Calculated properties

crystal & symmetry & method & result \\
\hline
AgSc5S8 & F-43m & r2SCAN meta-GGA & largest linear electro-optic coefficient 0.74 pm/V; largest EO figure of merit n³r 12.6 pm/V; maximum n³r/ε with ε along the applied field 0.91 pm/V; optical index n 2.573 \\
Mg3Hg2Se5 & I-4m2 & r2SCAN and r2SCAN+rVV10 & largest linear electro-optic coefficient 7.72 pm/V; largest EO figure of merit n³r 120 pm/V; maximum n³r/ε with ε along the applied field 10.5 pm/V \\
Zn4B6O12Se & No. 217 & r2SCAN meta-GGA & largest linear electro-optic coefficient 0.46 pm/V; largest EO figure of merit n³r 2.83 pm/V; maximum n³r/ε with ε along the applied field 0.37 pm/V; optical index n 1.829 \\
MoW2S6 & No. 156 & r2SCAN and r2SCAN+rVV10 & largest linear electro-optic coefficient 0.06 pm/V; largest EO figure of merit n³r 2.18 pm/V; maximum n³r/ε with ε along the applied field 0.25 pm/V \\
ordered Sc0.125Ga0.875N & No. 8 & r2SCAN meta-GGA & largest linear electro-optic coefficient 0.89 pm/V; largest EO figure of merit n³r 11.7 pm/V; maximum n³r/ε with ε along the applied field 1.16 pm/V \\
4H-ZnS & P63mc & r2SCAN meta-GGA & largest linear electro-optic coefficient 2.03 pm/V; largest EO figure of merit n³r 25.8 pm/V; maximum n³r/ε with ε along the applied field 2.99 pm/V \\
Al4BaO7 & No. 62 & r2SCAN meta-GGA & largest linear electro-optic coefficient 0.00 pm/V; largest EO figure of merit n³r 0.00 pm/V; maximum n³r/ε with ε along the applied field 0.00 pm/V \\
ordered Mg0.5Zn0.5S & No. 122 & r2SCAN meta-GGA & largest linear electro-optic coefficient 1.03 pm/V; largest EO figure of merit n³r 9.81 pm/V; maximum n³r/ε with ε along the applied field 1.34 pm/V \\
low kalsilite (AlKSiO4) & - & r2SCAN meta-GGA & largest linear electro-optic coefficient 0.88 pm/V; largest EO figure of merit n³r 3.16 pm/V; maximum n³r/ε with ε along the applied field 0.49 pm/V \\
Cd3BeTe4 & I-42m & r2SCAN and r2SCAN+rVV10 & largest linear electro-optic coefficient 4.71 pm/V; largest EO figure of merit n³r 95.5 pm/V; maximum n³r/ε with ε along the applied field 9.27 pm/V \\
AgCuIn2Sn2S8 & Imm2 & r2SCAN meta-GGA & largest linear electro-optic coefficient 1.54 pm/V; largest EO figure of merit n³r 36.6 pm/V; maximum n³r/ε with ε along the applied field 2.70 pm/V \\
InBiBa2S5 & No. 36 & r2SCAN and r2SCAN+rVV10 & largest linear electro-optic coefficient 3.88 pm/V; largest EO figure of merit n³r 62.1 pm/V; maximum n³r/ε with ε along the applied field 1.89 pm/V \\